[r²SCAN] Te at the Σ9 (221)[1-10] symmetric tilt grain boundary in fcc Cu, substituting on the most open Cu site, one solute atom per 0.77 nm² (remark: this method missed its lab check): solute binding energy relative to a substitutional site in bulk Cu, negative if bound = -0.48 eV
[optB88-vdW on rev-vdW-DF2 geometries] α-Al2O3 (surface orientation (0001), no adsorbates), ordered monolayer of the alcohol C4H10O (R-OH → RO* + H*, R = butyl, H* on a surface anion), 5.11 molecules/nm², 1 per cell (remark: not checked against measurements): average reaction energy per adsorbate (uncoated surface and gas as reference, negative = favourable) = -2.17 eV
[r2SCAN+rVV10] adsorbed HCHO on bare Rh(111), intact molecule, surface coverage 1.01 nm^-2: shortest O(adsorbate)-Rh(surface) bond length = 2.12 angstrom, shortest C(adsorbate)-Rh(surface) bond length = 2.06 angstrom, maximum change in C–O bond length upon adsorption = 0.186 angstrom, maximum change in C–H bond length upon adsorption = -0.014 angstrom
[r²SCAN] Pd2Si [P-62m], nitrogen trapped by the silicon vacancy, the lowest of the inequivalent Si sites, N next to 1 Si and 3 Pd, host Si displaced off the lattice sites (remark: rough, from a coarse k-mesh): defect relaxation volume = 4.4 Å³
[HSE06+D3(BJ)//r2SCAN+rVV10] single Pd adatom on α-cristobalite SiO2(101) with 4.9 single silanols per nm², unreacted adsorbed state (remark: the same calculation in r2SCAN+rVV10 missed its lab check): energy required to remove the adatom from the surface to vacuum as a free atom = 0.97 eV
[HSE06 on r2SCAN geometries] amorphous multicomponent oxide with In, Ga and Zn cations in a mole ratio of 2:1:3, O atom (neighbours Zn at 1.98 Å (which has 3 O), In at 2.09 Å (5 O), In at 2.16 Å (6 O), In at 2.23 Å (4 O); 2.53 Å from the defect) at an O vacancy holding one H (charge 0; as H on metal; the missing O was bonded to 2 In and 2 Zn; nearest metals Zn at 1.9 Å, In at 2.0 Å, Zn at 2.0 Å, In at 2.5 Å and In at 3.5 Å) (remark: a learned potential made the glass; it may ionize in a larger cell; this form is never the stable one in HSE06): s-like net spin within the atom's PAW radius = 0.006 electrons, p-orbital spin population in the atom's PAW sphere = 0.044 electrons
[HSE06] ZrSiO4 [I41/amd], vacancy of O next to a vacancy of Zr, in its lowest form at each charge (remark: not checked against measurements): change in defect formation energy at -1.5% volumetric strain under hydrostatic deformation, charge state -2, Fermi level at the VBM = 187 meV, change in defect formation energy at +1.5% volumetric strain under hydrostatic deformation, charge state -2, Fermi level at the VBM = -235 meV, E_form(ε_biax = -2%) − E_form(ε_biax = 0), (001) plane, q = -2, E_F = E_V = 57 meV, E_form(ε_biax = +2%) − E_form(ε_biax = 0), (001) plane, q = -2, E_F = E_V = -314 meV, ΔE_form (-1% strain, uniaxial stress ∥ [100], q = -2, E_F at VBM, most stable orientation) = -6 meV, ΔE_form (+1% strain, uniaxial stress ∥ [100], q = -2, E_F at VBM, most stable orientation) = -99 meV
[ωB97M(2)//PBE0-D3(BJ)] the gas-phase reaction SeH(NH2) → Se + NH3 (remark: not checked against measurements; the products need a change of spin): single-step enthalpy barrier at 298 K = 157.6 kJ/mol